Crystal, Space group, Case, Method, Result
yttrium copper oxide YCuO3, Pbcm, "(010) surface, film 12.1 angstroms in thickness", r2SCAN+rVV10, surface energy 1.39 J m-2
InGa2P2Sb, Imm2, "(010) surface, film 8.2 angstroms in thickness", r2SCAN+rVV10, surface energy 0.78 J m-2
CsNiC3N3S3, P21/c, "neutral N vacancy defect (site 2 of 3), 44 atoms/cell", HSE06, calculated max. energy gap near EF 1.838 eV; calculated energy separation between the highest filled and lowest empty states 1.838 eV; total spin moment per cell 7 μB; largest atomic spin magnetic moment 1.701 μB
ordered PbSnSe0.5Te1.5, C2/m, "(010) surface, film 8.9 angstroms in thickness", HSE06, calculated energy band gap 1.05 eV
sodium cobalt nickel oxide NaCoNi2O6, C2/m, "(010) surface, film 12.5 angstroms in thickness", HSE12s, E_vac − E_CBM 5.02 eV
K2NaRhF6, Fm-3m, "(110) surface, 5.9 Å film", r2SCAN, ionization potential (IP) 5.31 eV
Co2Pd, P-62m, "(10-10) surface, 11.7 Å film", r2SCAN, electronic DOS in a window of about ±0.2 eV centered on the Fermi energy 0.724 states/eV per atom; spin polarization near EF -65.17 %; largest atomic spin magnetic moment 2.196 μB
LaMo6Se8, R-3, -, BEEF-vdW, electronic DOS in a window of about ±0.4 eV centered on the Fermi energy 0.350 states/eV per atom